Calculated properties

## Ti$_2$AlC (space group P6$_3$/mmc), F$_{i}$ migration, top of the 3D migration barrier, 6-fold Ti-coordinated F, host C off-lattice
r2SCAN results
remark: rough, from a coarse k-mesh
trace of the relaxation volume tensor: 5.4 Å3

## the aqueous cleavage of the Si-O bond of Si(OH)3-OH by water, 1 further explicit water, in pure water, associative path
ωB97M-V/C-PCM//B3LYP-D4 results
remark: this method missed its lab check
Gibbs energy of activation at 25 °C taken as the largest increase from the reactants or any preceding minimum: 108.1 kJ mol⁻¹
base-10 logarithm of the per-bond Eyring rate (s⁻¹) in neat water at 25 °C: -6.1

## gaseous SiH3(OSiMe3), name: (trimethylsiloxy)silane
G0W0@ωB97X-D3(BJ)//ωB97X-D3(BJ) results
ionization energy of occupied level 7, counted from the highest, degenerate levels grouped: 14.7 eV
ionization energy of occupied level 8, counted from the highest, degenerate levels grouped: 14.9 eV
ionization energy of occupied level 9, counted from the highest, degenerate levels grouped: 16.3 eV
ionization energy of occupied level 10, counted from the highest, degenerate levels grouped: 18.8 eV

## monolayer H-MoTe2 on a polar monolayer of CuBiP2S6, √3×√3 on 1×1 cells, rotated by 30°, the polar layer strained to fit, as the polar layer's dipole switches from away from H-MoTe2 to toward it
rev-vdW-DF2 results
remark: not checked against measurements
variation of the out-of-plane electrostatic potential step Δφ (upper vacuum minus lower vacuum): 0.575 V
change in the valence band offset (H-MoTe2's edge minus the polar layer's): -0.279 eV
change in the conduction band offset (H-MoTe2's edge minus the polar layer's): -0.271 eV
change in the mean electrostatic potential at H-MoTe2's atoms relative to the polar layer's: 0.317 V

## α-alumina (space group R-3c), Fe in an interstitial position, ground-state configuration in each charge state
DD-r2SCAN results
remark: not checked against measurements
Ω$_{rel}$ for q = +1 with E$_F$ at the valence-band maximum: 11.3 Å3
defect relaxation volume in charge state +1 at E$_F$ = E$_{CBM}$: 19.3 Å3

## dissociation of WF$_5$(OH) into WF$_4$(OH) and F in the gas phase
CCSD(T)//ωB97X-D3(BJ) results
remark: not checked against measurements
bond cleavage energy at 0 K: 4.76 eV

## gaseous As(CF3), name: (trifluoromethyl)arsenic
binary-encounter-Bethe (BEB) theory on G0W0 levels//ωB97X-D3(BJ) results
remark: not checked against measurements
incident electron energy at maximum ionization cross section: 92 eV

## gaseous SiF2ClBr, name: bromochlorodifluorosilane
G0W0@ωB97X-D3(BJ)//ωB97X-D3(BJ) results
ionization energy of occupied level 1, counted from the highest, degenerate levels grouped: 11.9 eV
ionization energy of occupied level 2, counted from the highest, degenerate levels grouped: 13.2 eV
ionization energy of occupied level 3, counted from the highest, degenerate levels grouped: 13.3 eV
ionization energy of occupied level 4, counted from the highest, degenerate levels grouped: 14.0 eV
ionization energy of occupied level 5, counted from the highest, degenerate levels grouped: 15.8 eV
ionization energy of occupied level 6, counted from the highest, degenerate levels grouped: 16.3 eV

## F-Ge(110) surface with each top Ge atom singly terminated, etch step (*Ge)(*GeF)GeF2 + HCl(g) → (*Ge)GeClF2 + *GeHF (HCl breaking the Ge-Ge chain bond; once the site has reacted with 1 F2), periodic slab with a lateral area of 1.36 nm²
transition-state theory on rev-vdW-DF2//r2SCAN+rVV10 results
remark: r2SCAN+rVV10 missed its lab check on barriers
log10 of the reaction rate per free site in s⁻¹ from the gas phase at 1 Torr and 25 °C: -6.5
log10 of the reaction rate per free site in s⁻¹ from the gas phase at 1 Torr and 250 °C: -2.3
log10 of the reaction rate per free site in s⁻¹ from the gas phase at 1 Torr and 600 °C: 0.1
log10 of the rate constant in s⁻¹ for reaction from the adsorbed state at 25 °C: -2.3
log10 of the rate constant in s⁻¹ for reaction from the adsorbed state at 250 °C: 4.1
log10 of the rate constant in s⁻¹ for reaction from the adsorbed state at 600 °C: 7.5

## gaseous Ge(hmds)(OH), name: (bis(trimethylsilyl)amido)(hydroxo)germanium
binary-encounter-Bethe (BEB) theory on Hartree-Fock orbitals with an ωB97M-V threshold results
remark: not checked against measurements
total electron impact ionisation cross-section at 10 eV: 0.234 Å²
total electron impact ionisation cross-section at 12 eV: 0.990 Å²
total electron impact ionisation cross-section at 15 eV: 3.47 Å²
total electron impact ionisation cross-section at 20 eV: 10.5 Å²
total electron impact ionisation cross-section at 30 eV: 20.4 Å²
total electron impact ionisation cross-section at 50 eV: 28.5 Å²

## HfO2 (space group Pca21), Sr on Hf's site next to Ta on Hf's site, charge 0, spin 1/2, about C1 symmetry, nucleus: Ta with 7 O at 1.85 to 2.27 Å, part of the defect, 3.71 Å from the atom with the most spin
HSE06 results
remark: this charge is never the stable one; the electron may be partly the host's own
atomic spin population (Voronoi partitioning): 0.000 electrons

## In dangling bond (backed by two As and two O) with added OH near the interface of Al2O3 on In-terminated InAs(001), distance into InAs from interface 1: 1.0 Å (upper cation-terminated (001) face of InAs, Al$_2$O$_3$ overlayer)
HISS results
remark: one site in one model; the site was built around H, so may be tight; a lower structure may be missing; the passivant also bonds to other atoms; not checked against measurements
ΔE$_{pass}$ vs. O$_2$ and H$_2$ molecules, Fermi level at the InAs midgap (exothermic < 0): -1.69 eV
defect passivation reaction energy from H$_2$O evolving 1/2 H$_2$, exothermic negative, E$_F$ at midgap of InAs: 1.06 eV

## one chromium atom adsorbed on the bare (0001) face of β-phase Si$_3$N$_4$
r2SCAN+rVV10 results
remark: the adatom is metastable, as it's lower once it enters or rearranges the surface; it lies within the top layers, so is no ordinary adatom; functionals disagree on its spin; the surface is metastable, as it has a lower form
minimum adatom–N distance in the ground-state adsorption geometry: 2.10 Å
h$_{ad}$ at the global-minimum site (zero at the clean surface's outermost atom): 0.17 Å
QTAIM (Bader) charge at the minimum-energy site: 1.20 e
magnitude of the adatom's Hirshfeld magnetic moment (spin only) at the lowest-energy site: 3.72 Bohr magnetons

## gaseous Si(CH2tBu)(OMe)3, name: trimethoxy(neopentyl)silane
G0W0@ωB97X-D3(BJ)//ωB97X-D3(BJ) results
remark: not checked against measurements
ionization energy of occupied level 17, counted from the highest, degenerate levels grouped: 22.1 eV
ionization energy of occupied level 18, counted from the highest, degenerate levels grouped: 22.2 eV
ionization energy of occupied level 19, counted from the highest, degenerate levels grouped: 22.7 eV
ionization energy of occupied level 20, counted from the highest, degenerate levels grouped: 25.6 eV
ionization energy of occupied level 21, counted from the highest, degenerate levels grouped: 30.8 eV
ionization energy of occupied level 22, counted from the highest, degenerate levels grouped: 31.6 eV

## reaction Cu(dmap)2* → Cu(dmap)* + dmap* on Al-terminated θ-CuAl2(001) precovered with 5.5 C2H5 per nm², 1.83 nm² cell, dmap: 1-dimethylamino-2-propoxide
r2SCAN+rVV10//rev-vdW-DF2 results
remark: the same calculation in rev-vdW-DF2 missed its lab check on clean surfaces' barriers; the surface itself rearranges; the layer rearranges into a higher form than its reference, and a lower one may exist; any barrier to entering the layer is left out
apparent activation energy relative to the gas-phase reactant: -0.59 eV

## near-interface Ga dangling bond backed by three As, Al$_2$O$_3$ on In$_{0.5}$Ga$_{0.5}$As(110), 1.2 Å into the In0.5Ga0.5As from interface 1, the upper (110) face of In0.5Ga0.5As against Al2O3, total charge 0, reaction: Ga-H → bare Ga + H in a nearby bond
RPBE results
remark: one path at one site in one model; the bonds that change differ from those named; an end point may not be fully relaxed; the path dips below its end; not checked against measurements
reverse barrier: 0.40 eV
total-energy change from initial to final state: 0.90 eV

## H-terminated diamond(111) (one H per surface C atom), band of the C-H stretch of CH bonded to three C (the lower in wavenumber of 2 such; one mode per cell) at the reacting site after the step C-H* + Hf(NMe2)4 → C-Hf(NMe2)3* + HNMe2, lateral cell size 0.9 nm²
rev-vdW-DF2 results
remark: not checked against measurements; the product may have lower forms
IR intensity per cell from the dynamic dipole normal to the surface: 20 km/mol

## a single Zn adatom at a B step (with a triangular microfacet) of Hf(0001)
transition-state theory on r2SCAN+rVV10 with PBEsol's prefactor results
remark: this method missed its lab check on barriers; the slab's magnetism may be an artefact
downhill hop rate across the step edge, per path, 25 °C: 1.7 s⁻¹
downhill hop rate across the step edge, per path, 100 °C: 490 s⁻¹
downhill hop rate across the step edge, per path, 250 °C: 310000 s⁻¹
downhill hop rate across the step edge, per path, 400 °C: 1.1e+07 s⁻¹

## Ga-Zn-O in the amorphous phase (Ga:Zn at. ratio 1:2), O atom (bonded to 3 Zn; 3.40 Å from the defect) at an O vacancy holding one H (charge +1; as H on metal; the missing O was bonded to 1 Ga and 3 Zn; nearest metals Ga at 1.9 Å, Zn at 2.0 Å, Zn at 2.5 Å, Zn at 2.6 Å and Zn at 3.5 Å)
HSE06 on r2SCAN geometries results
remark: such values missed their lab check; a learned potential made the glass
nuclear quadrupole coupling constant C_Q of ¹⁷O: 3.00 MHz

## MgZnO$_2$ (space group Pmc2$_1$), Br atom occupying an O lattice site, ordered alloy, 2a site coordinated by 2 Mg and 2 Zn at an average distance of 1.98 Å
r2SCAN with HSE06 band edges results
remark: a further charge may be stable; this method missed its lab check
highest thermodynamically stable charge state: 1 e
minimum stable charge q$_{min}$: 0.00 e

## the gas-phase abstraction RhCl(CO)2 + GeH3 → Rh(CO)2 + GeH3Cl
ωB97X-D3(BJ) results
entropy of reaction at 298 K and 1 bar: -7.6 J/(mol K)
reaction zero-point energy change ΔE$_{ZPE}$: 4.6 kJ mol⁻¹

## bimolecular surface reaction of WO$_2$Cl$_2$ and Si(CH$_3$)$_3$ adsorbates to WO$_2$Cl and SiCl(CH$_3$)$_3$ adsorbates on the (110) face of tungsten
rev-vdW-DF2 results
remark: this method missed its lab check; a pose with a barely broken bond is lower; an earlier saddle may be higher
reaction barrier referenced to the separately adsorbed reactants: 1.71 eV

## thermal ALD of TiSi2 on Si/Ti-terminated C54-TiSi2(131) (axes a < b < c) from TiCpCl3, then SiH2Cl2, doses: 10 Pa for 2 s then 100 Pa for 10 s, with 5 s purges
a mean-field microkinetic model on optB88-vdW//rev-vdW-DF2 (worse than guessing on published processes) results
remark: this model missed its lab check; the model has no sink for the precursor's carbon, so any that stays limits growth; some by-products' volatility is assumed; saturation is unsure, as dense layers rebuild the surface; no growth of TiSi2, with solid SiC favoured; that may be false, as this functional puts deposition too far uphill
net Si atom uptake per ALD cycle at 100 °C: 0.00 atoms/nm²
net Ti atom uptake per ALD cycle at 100 °C: 0.00 atoms/nm²
net Si atom uptake per ALD cycle at 200 °C: 0.00 atoms/nm²
net Ti atom uptake per ALD cycle at 200 °C: 0.00 atoms/nm²
net Si atom uptake per ALD cycle at 300 °C: 0.00 atoms/nm²
net Ti atom uptake per ALD cycle at 300 °C: 0.00 atoms/nm²

## MgZnO$_2$:Ga (space group Pmc2₁) with Ga substituting 6.25% of Zn, [Ga_Zn] = 1.3×10²¹ cm⁻³, chemically ordered alloy, periodic neutral impurities, r2SCAN lattice of the undoped host, spin-orbit coupling neglected
r2SCAN results
remark: the same calculation in HSE06 missed its lab check
increase in the optical gap ΔE$_g$,opt (undoped host, rigid bands, equal electron density): 1.109 eV
optical effective mass of the undoped host in the rigid-band approximation at the same electron concentration: 0.506 m₀
unscreened intraband plasma energy ħω_p of the dopant-free host with the Fermi level rigidly shifted to the same electron density: 1.90 eV